DFT results

Formula	Symmetry	Case	Functional	Remark	Result
RuH(PF<sub>3</sub>)/RuAl(100) (Al-terminated)	-	-	rev-vdW-DF2	-	net adsorbate charge (Bader partitioning of the electron density) -1.86 e; adsorption-induced work function change at a coverage of one adsorbate per 1.07 nm² 1.39 eV; highest-frequency harmonic mode of the adsorbate 1842 cm^-1
gaseous GaH3(PMe3)⁻	-	doublet, in loosely held pieces, anion of: trihydrido(trimethylphosphine)gallium	ωB97X-D3(BJ)	the ion is at best metastable	shortest Ga–H distance 1.613 Å; Ga–P separation 4.860 Å
prereactive complex for MoO<sub>2</sub>Br<sub>2</sub>(g) + Si(NH<sub>2</sub>)<sub>4</sub>(g) → MoO(NHSi(NH<sub>2</sub>)<sub>3</sub>)(OH)Br<sub>2</sub>(g)	-	singlet; second reactant: a molecular model of an amino group; surface modeled: silicon nitride	ωB97X-D3(BJ)	-	r(H–N) of the scissile bond 1.01 Å; H-N Mayer bond order (bond broken by the reaction) 0.92; Mo-N bond distance (bond that forms during the reaction) 2.39 Å; Mo-N MBO (bond formed on reaction) 0.34; H-O bond distance (bond that forms during the reaction) 3.14 Å; H-O MBO (bond formed on reaction) 0.00
interstitial O in amorphous Ga2O3	-	at a site where it rests at charge 0 as a peroxide ion, with O bonded to Ga at 1.93 Å, Ga at 1.96 Å, and O bonded to Ga at 2.03 Å, Ga at 2.12 Å, Fermi level at the conduction band minimum, against ½O2	r2SCAN meta-GGA	a learned potential made the glass; not checked against measurements, and a related check on crystals missed; one site in one model	formation energy at charge 0 1.16 eV; formation energy at charge -2 -1.98 eV
reaction Ni(CH3CH(CH3)NC(CH3)NC(CH3)CH3)(iPr-amd)* → Ni(iPr-amd)* + CH3CH(CH3)NC(CH3)NC(CH3)CH3* on Al/Ni-terminated NiAl(110)	-	iPr-amd: N,N'-diisopropylacetamidinate	rev-vdW-DF2	this method puts whole depositions too far uphill	surface reaction energy ΔE, each adsorbate in its own cell -0.28 eV
tetragonal (P42/nmc) phase of Hf<sub>0.5</sub>Zr<sub>0.5</sub>O<sub>2</sub> doped with Al on 6.25% of cation sites, with 1.56% of the O sites vacant for charge compensation	-	clamped to the polar phase's (111) plane at +2% biaxial strain, in its own lowest orientation, one quasi-random Hf15Zr15Al2O63 cell	r²SCAN+rVV10	this method missed its lab check; the tetragonal cell is distorted, and is tetragonal only on average	total energy relative to the ferroelectric orthorhombic (Pca2_1) film 5.1 meV per formula unit
AlCpCl2 adsorbed on Al-terminated Al3Ta(110)	-	-	rev-vdW-DF2	-	change in zero-point energy upon adsorption -0.01 eV; net adsorbate charge (Bader partitioning of the electron density) -1.12 e; adsorption-induced work function change at a coverage of one adsorbate per 1.4 nm² -0.08 eV; highest-frequency harmonic mode of the adsorbate 3131 cm^-1
SiO<sub>2</sub>-covered Si(110) (model #2)	-	O atom (bonded to 2 Si at 1.59 to 1.60 Å with an angle of 144°; 3.7 Å into the amorphous SiO2 from the interface) in a stack	HSE06 ΔSCF	atoms' shifts narrowly missed their lab check; one small model of the interface	O 1s binding energy shift relative to the average inside the amorphous SiO<sub>2</sub> -0.18 eV
CHNH adsorbed on Si/Ti-terminated Ti5Si3(0001)	-	-	RPBE//rev-vdW-DF2	the same calculation in rev-vdW-DF2 missed its lab check; its magnetic state may differ from rev-vdW-DF2's; the program warned about an electronic state	energy of formation from CH<sub>4</sub>(g), NH<sub>3</sub>(g) and H<sub>2</sub>(g) 0.42 eV
amorphous InGaZnO_x (In/Ga/Zn molar ratio 5/1/3)	-	Zn atom (bonded to 4 O; 3.24 Å from the defect) at interstitial H (charge -1; as a hydroxyl; nearest metals In at 2.4 Å, In at 2.6 Å, In at 2.6 Å, Ga at 2.7 Å and In at 3.0 Å)	HSE06 on r²SCAN geometries	such values missed their lab check; a learned potential made the glass; the structure isn't a minimum in HSE06; it may ionize in a larger cell; metals trap two of the electrons, and in HSE06 such forms are almost never as stable as charge +1	⁶⁷Zn NQCC (C_Q) 17.9 MHz
substitutional oxygen on the nitrogen sublattice of an unsupported β-ZrNCl monolayer	-	-	rev-vdW-DF2	-	q at E<sub>F</sub> = E<sub>VBM</sub> + E<sub>g</sub>/2 1 e
electron-induced heterolytic cleavage AsH<sub>2</sub>(NCO) → AsH(NCO)⁺ + H⁻ in the gas phase	-	-	B2GP-PLYP-D3(BJ)//ωB97X-D3(BJ)	not checked against measurements	E<sub>th</sub> (thermochemical, 0 K) 10.86 eV
quartz (silica)	P3<sub>2</sub>21, no. 154	substitutional Pt impurity at the Si site, charge +1, spin 1/2, about C2 symmetry, nucleus: Pt with 4 O at 1.83 to 1.89 Å, part of the defect and with the most spin	r²SCAN on HSE06 geometries	transition-metal guests' couplings missed their lab check; the ground state is unsure; much of the isotropic part may be the PAW potential's error; the orbital term is left out, and may be large; in a test radical the isotropic part was over 25% off the all-electron value	A<sub>iso</sub>(¹⁹⁵Pt) -507 MHz
amorphous Ga-Zn oxide (Ga:Zn = 1:1)	-	Zn atom (bonded to 4 O; 2.47 Å from the defect) at interstitial H (charge +1; as a hydroxyl; nearest metals Zn at 2.4 Å, Zn at 2.4 Å, Zn at 2.5 Å, Ga at 2.6 Å and Ga at 2.7 Å)	LAK on r²SCAN geometries	such values missed their lab check; a learned potential made the glass; includes a lasting rearrangement of the glass; the sign means little, as η is near 1	⁶⁷Zn NQCC (C_Q) -17.4 MHz
isolated neutral N–Na diatomic system	-	lowest electronic state found, classical scattering by the repulsive part of the potential, by centre-of-mass energy	scalar-relativistic PBE0	not checked against measurements	momentum transfer cross-section σ<sub>mt</sub> at a collision energy of 100 eV 1.60 Å²; momentum transfer cross-section σ<sub>mt</sub> at a collision energy of 300 eV 0.827 Å²; momentum transfer cross-section σ<sub>mt</sub> at a collision energy of 1000 eV 0.349 Å²; momentum transfer cross-section σ<sub>mt</sub> at a collision energy of 3000 eV 0.123 Å²
reaction NH* + O* → OH* + N* on Si-terminated MnP-type RhSi(011) (axes b < a < c)	-	-	harmonic transition-state theory on RPBE//rev-vdW-DF2	a lower minimum lies just before the saddle	log10 of the forward rate constant in s⁻¹ at 200 °C, per site at unit coverages 13.0; log10 of the forward rate constant in s⁻¹ at 300 °C, per site at unit coverages 13.1; log10 of the forward rate constant in s⁻¹ at 400 °C, per site at unit coverages 13.1